DFT results

AuNb6Ta [Amm2, orthorhombic] by optB86b-vdW -> DOS within ~0.2 eV of EF 0.844 states/eV per atom